Calculated properties

HfTiSiGeO8 (Imm2)
functional: DFT (LDA)
remark: doubtful: it includes the strain energy of another functional's geometry
energy of mixing from HfTiGe2O8 and HfTiSi2O8 in the Imm2 structure: 2.341 meV/atom